Computed values

formula & space group & case & functional & remark & mean distance from the Ag site to its 12 nearest neighbours [Å] \\
\hline
AgC6 & P6/mmm & on the lattice of CuC6 & GGA-PBEsol & doubtful & 2.405 \\